Computed values

crystal & symmetry & functional & remark & energy of formation [eV per atom] \\
\hline
Pb₆Hg₂TeSSe₆ & I4mm & SevenNet-0 (machine-learned potential) & - & -0.4 \\
Nb₂Co₂SiGe & P4̄m2 & HSE06 & - & -0.5 \\
Ce2ZrO6 & P-3m1 & optB86b-vdW & doubtful: it includes the strain energy of another functional's geometry & -3.6 \\
Ni₅AgCu₄Sb₂ & Cm & SOGGA & doubtful: it includes the strain energy of another functional's geometry & 0.0 \\
Mn4FeRu3Ni4Al4 & P-43m & BEEF-vdW & doubtful: it includes the strain energy of another functional's geometry & -0.4 \\
Ta₄VW₅ & P4/mmm & PET-OMat-S (machine-learned potential) & - & -0.1 \\
Pd2AlPb & P21/c & PBEsol & - & -0.5 \\
Al2SbBi & R-3m & r2SCAN & - & 0.1 \\
TiCuB & R3̄m & PET-OMat-S (machine-learned potential) & - & -0.5 \\
SnBi₂Se₂Te₂ & Imm2 & r2SCAN & - & -0.2 \\
Ir₂Si & Fm3̄m & TPSS & doubtful: it includes the strain energy of another functional's geometry & -0.4 \\
BaMgAgGa & R3m & HSE06 & doubtful: it includes the strain energy of another functional's geometry & -0.3 \\
BaLaZnNbO6 & P1 & MACE-MPA-0 (machine-learned potential) & - & -2.8 \\
ZrTiVN3 & P3m1 & PET-OMat-S (machine-learned potential) & - & -1.5 \\
Zr₂WTi₂C₅ & R3m & r2SCAN & - & -0.8 \\
Cs₂PdHgBr₆ & I4/mmm & r2SCAN & - & -1.3 \\